First-principles data

AgCuIn4 (space group I422) | PBEsol | density of states within about 0.4 eV of the Fermi level: 0.345 states/eV per atom
HfTiSe2Te2 (space group P2/m), I substituting for Se, 1 in 8 | PBE+D3(BJ) | density of states within about 0.4 eV of the Fermi level: 0.368 states/eV per atom
Heusler Ni2MnSn (space group Fm-3m, cubic) | PBEsol | density of states within about 0.4 eV of the Fermi level: 0.646 states/eV per atom | spin polarisation near the Fermi level: -26.59 % | largest spin moment on one atom: 3.437 μB
TaNbSe8 (space group P422) | r2SCAN | density of states within about 0.4 eV of the Fermi level: 0.243 states/eV per atom
PtSTe (space group P-3m1, trigonal), neutral S-on-Te antisite defect, simulation box of 24 atoms | PBE+D3(BJ) | density of states within about 0.4 eV of the Fermi level: 0.382 states/eV per atom
A15 Nb3Sn (space group Pm-3n), Sb substituting for Sn, 25% Sb | PBEsol (remark: doubtful) | density of states within about 0.4 eV of the Fermi level: 0.951 states/eV per atom
AuGa8Sb (space group C2, monoclinic) | revPBE | density of states within about 0.4 eV of the Fermi level: 0.398 states/eV per atom
HfTiVN3 (space group P3m1, trigonal) | r2SCAN | density of states within about 0.4 eV of the Fermi level: 0.512 states/eV per atom
Al4Hf2C5 (space group R-3m, rhombohedral), In substituting for Al (site 1 of 2), 25% In-doped | PBE | density of states within about 0.4 eV of the Fermi level: 0.131 states/eV per atom
Hf5NbC6 (space group C2/m, monoclinic) | PBE | density of states within about 0.4 eV of the Fermi level: 0.188 states/eV per atom
MoSi2-type Hf2Cu, Zr substituting for Hf, 25% Zr doping, -0.8% biaxial strain in the (001) plane | r2SCAN | density of states within about 0.4 eV of the Fermi level: 0.540 states/eV per atom
HfCoNiSi2 (space group C2/m, monoclinic), Ga substituting for Si (next to 3 Co, 1 Ni and 1 Si), substitution level 1/12 | r2SCAN | density of states within about 0.4 eV of the Fermi level: 0.592 states/eV per atom